First-principles data

compound	space group	case	functional	remark	result
4H-SiC	P63mc	S on C's site next to a vacancy of C, in its lowest form at each charge	DFT-HSE06	a charge isn't stable at this strain; not checked against measurements	ε(+2/+1) − E_VBM at +2% biaxial (001) strain 1.684 eV
wurtzite GaN	P63mc	Be on Ga's site next to Fe on Ga's site, in its lowest form at each charge	DFT-HSE06	its two charges lie on unlike sites or axes; a charge isn't stable at this strain; not checked against measurements	ε(+1/0) − E_VBM at +2% biaxial (001) strain -0.304 eV; ε(+1/0) − E_VBM for the lowest-energy orientation under [100] uniaxial stress at +1% strain -0.036 eV